DFT results

HSE06 hybrid DFT predicts that tetragonal perovskite PbVO3 (+2.25% equibiaxial strain in (001)) has a total magnetic moment per atom of 0.0 μB per atom.